r2SCAN+D3(BJ) gives a N_O center (3-fold site) in orthorhombic CuGeO3 (Pmma) (1 in 18) (remark: not the ground state) a largest local spin magnetic moment μ_spin of 0.765 Bohr magnetons. DFT-r2SCAN predicts that Cs2RbFeF6 (Fm-3m) has a largest local spin magnetic moment μ_spin of 4.174 Bohr magnetons. AM05 predicts that a Cs2RuCl6(110) slab (Fm-3m) (3.6 Å film) has a largest local spin magnetic moment μ_spin of 1.360 Bohr magnetons. TASK gives SrCaMnSe3 (Cmcm) (remark: not the ground state) a largest local spin magnetic moment μ_spin of 4.373 Bohr magnetons.